Computed values

- gas-phase dissociation TeMe(NHMe) → Te(NHMe) + CH3: CCSD(T)//ωB97X-D3(BJ) (remark: not checked against measurements) bond dissociation energy at 0 K 2.14 eV